| formula | space group | method | unscreened plasma energy of free electrons [eV] | least unscreened plasma energy over polarisations [eV] | sunlight absorbed by an opaque piece [%] | daylight through a 10 nm film [%] | width of hyperbolic range [eV] | mean interband ε2 from 800 to 2500 nm |
|---|---|---|---|---|---|---|---|---|
| AlLaNPt | P4/nmm, #129 | r²SCAN | 4.49 | 4.27 | 56 | 61 | 0.00 | 10 |